Crystal, Space group, System, Functional, Result
CdMnCl4, -, "sheet, -2% uniaxial strain in its plane, at right angles to a shortest lattice vector", PET-OMat-S (machine-learned potential), E(ε) − E(0) 1.432 meV/atom; uniaxial membrane stress (negative in compression) -0.544 N/m
yttrium orthoaluminate, "R-3c, rhombohedral", -1.5% biaxial strain in the (0001) plane, DFT-PBE, E(ε) − E(0) 7.404 meV/atom; direction-averaged in-plane stress σ_ip (positive for tension) -7.471 GPa
Ag3CuAl8, "C222, orthorhombic", -0.8% biaxial strain in the (001) plane, EAM (force field), E(ε) − E(0) 0.366 meV/atom; direction-averaged in-plane stress σ_ip (positive for tension) -0.398 GPa
In8P6AsSb, Cm, +2.25% shear strain between [001] and [010], PET-MAD-S 1.6 (machine-learned potential), E(ε) − E(0) 1.422 meV/atom; stress in shear 0.721 GPa
MnCoP, "Pnma, orthorhombic", -1% biaxial strain in the (100) plane, PET-OMat-S (machine-learned potential), E(ε) − E(0) 2.538 meV/atom; direction-averaged in-plane stress σ_ip (positive for tension) -3.658 GPa
Cs6OCl4, "R-3c, rhombohedral", +1% biaxial strain in the (0001) plane, DFT-PBE, E(ε) − E(0) 0.479 meV/atom; direction-averaged in-plane stress σ_ip (positive for tension) 0.196 GPa
RuNiSi2, "P2_1, monoclinic", -2% uniaxial strain along [001], MACE-MPA-0 (machine-learned potential), E(ε) − E(0) 3.103 meV/atom; uniaxial stress (tension positive) -4.133 GPa
silicon dioxide, "P6_422, hexagonal", "+4.5% uniaxial strain along [1-100], other dimensions held", DFT-PBE, E(ε) − E(0) 16.82 meV/atom; uniaxial stress (tension positive) 8.871 GPa
CdSeMoO6, -, "sheet, +1% biaxial strain in its plane", CHGNet 0.3.0 (machine-learned potential), E(ε) − E(0) 0.919 meV/atom; average in-plane stress (tensile positive) 0.951 N/m
willemite-II silicon nitride, -, -1% biaxial strain in the (001) plane, DFT-PBEsol, E(ε) − E(0) 2.187 meV/atom; direction-averaged in-plane stress σ_ip (positive for tension) -3.509 GPa
NbWSe4, -, "sheet, +1.5% biaxial strain in its plane", SevenNet-l3i5 (machine-learned potential), E(ε) − E(0) 5.129 meV/atom; average in-plane stress (tensile positive) 1.593 N/m
SnSi2O6, "C2, monoclinic", -1.5% biaxial strain in the (001) plane, rigid-ion Morse (force field), E(ε) − E(0) 1.272 meV/atom; direction-averaged in-plane stress σ_ip (positive for tension) -0.911 GPa